a-In–Ga–Zn–O with cation ratio In:Ga:Zn = 10:1:1, In atom (bonded to 5 O at 2.06 to 2.25 Å), defect-free, melt-quenched sample 6 / r2SCAN with semicore states (remark: such values missed their lab check, which had only other elements; a learned potential made the glass) / ¹¹⁵In quadrupole coupling C_Q (eQV_zz/h): -241 MHz
H-terminated Si(110) (one H per surface Si atom), ordered monolayer of the alkyne C6H10 (Si-H* + R-C≡CH → Si-CH=CHR*, R = butyl) / optB88-vdW on rev-vdW-DF2 geometries (remark: not checked against measurements; a small difference, which magnifies errors) / reaction energy ΔE_r per molecule inserted into the monolayer (from 3.19 to 4.79 molecules/nm², negative if downhill): -2.3 eV
Si-Si bond cleavage in SiF3-SiH2OH (a cluster model of silicon) by OH⁻ in aqueous solution, 3 extra explicit H2O, [etchant] = 1 M, associative pathway / ωB97M-V/C-PCM//B3LYP-D4 (remark: this method missed its lab check; the change with temperature is unreliable) / log10 of the Eyring rate constant per bond (s⁻¹) at 80 °C and 1 M etchant: -0.8
CHF3 adsorbed on the bare (111) facet of Ni, non-dissociative adsorption, θ = 1.20 nm⁻² / r2SCAN+rVV10 / E_def,surf: 0.00 eV / adsorbate strain energy (distortion/interaction analysis): 0.00 eV / adsorbate-slab interaction energy, excluding deformation energies: -0.26 eV / nonlocal vdW term of the adsorption energy: -0.18 eV / change in vibrational zero-point energy (ZPE) due to adsorption: 0.01 eV / largest harmonic wavenumber of the adsorbed species: 3063 1/cm
In-Zn-O in the amorphous phase (In:Zn at. ratio 2:1), In atom (bonded to 4 O; 3.71 Å from the defect) at an O vacancy (charge 0; the missing O was bonded to 4 In; nearest metals In at 1.7 Å, In at 2.4 Å, In at 2.5 Å, In at 2.8 Å and Zn at 3.7 Å) / r2SCAN (remark: such values missed their lab check, which had only other elements; a learned potential made the glass; includes a lasting rearrangement of the glass) / ¹¹⁵In quadrupole coupling C_Q (eQV_zz/h): 361 MHz / electric-field-gradient (EFG) asymmetry η: 0.31
monoclinic HfO2, Lu on the Hf site neighboring Lu on the Hf site (LuHf–LuHf), charge -1, spin 1/2, about C1 symmetry, nucleus: O with 1 Hf at 2.10 Å and 2 Lu at 2.23 to 2.30 Å, with the most spin / HSE06 (remark: this charge is never the stable one) / ¹⁷O HFC principal value A_ii (lowest in magnitude): 79.8 MHz / ¹⁷O principal hyperfine coupling constant (middle by magnitude): 79.9 MHz / principal component of A(¹⁷O) with the largest absolute value: -287 MHz / A_iso^core(¹⁷O): 103 MHz
A-type La2O3, O vacancy neighboring Zr on the La site (VO–ZrLa), charge +3, on the O site with 4 La at 2.37 to 2.45 Å, atom: Zr with 6 O at 2.14 to 2.18 Å, part of the defect / PBEsol ΔSCF on r2SCAN geometries (remark: such values missed their lab check, which had only other elements) / Zr 3d binding energy minus that of zirconium substituting for lanthanum in charge state +1: 0.03 eV
regular Ge-Ge bond site in the near-interface region of Ge(001) with a nitrided GeO2 dielectric, at a depth of 0.1 Å in amorphous GeO2 from interface 2, with 3 Ge and 1 O nearest neighbors / TASK (remark: one site in one model; shallow levels aren't counted) / charge state stable for all Fermi levels in the Ge band gap: 0.00 e
H_i in the interface region of HfO2 on In-terminated InAs(001), 6.2 Å into the InAs from interface 1, the upper cation-terminated (001) face of InAs against HfO2, bonded to 1 As at charge +1, bonded to 1 In at charge -1 / TASK (remark: one site in one model; its depth differs with its charge; the same calculation in HSE06 missed its lab check) / U_eff (q = 0): -0.80 eV
Cu interstitial near the Si(001) interface with Si4O5N2, 0.0 Å into the Si from interface 2, bonded to 1 H + 1 N + 1 O + 2 Si at charge +1, Fermi level at the VBM of Si, against fcc Cu / r2SCAN (remark: one site in one model; not checked against measurements) / E_f (q = +1): 1.23 eV
reaction Ru(CO)5(g) + Al(CH3)3(g) → RuAl(s) + 3/2 C2H6(g) + 5 CO(g) / r2SCAN+rVV10//rev-vdW-DF2 (remark: this method missed its lab check, putting depositions too far uphill) / ZPE-uncorrected reaction energy (electronic energies only): 1.25 eV / Gibbs free energy of reaction at 200 °C and 1 bar partial pressure of each gas: -1.49 eV / Gibbs free energy of reaction at 300 °C and 1 bar partial pressure of each gas: -2.03 eV / Gibbs free energy of reaction at 400 °C and 1 bar partial pressure of each gas: -2.55 eV
interstitial Rh in borosilicate glass at 4 B : 15 Si, q = +1, E_F = E_g/2 above the VBM, average of the lowest-energy sites of all cells / HSE06 on r2SCAN geometries (remark: not checked against measurements; the glass is a bond-switching model) / solution energy relative to a free Rh atom: -1.41 eV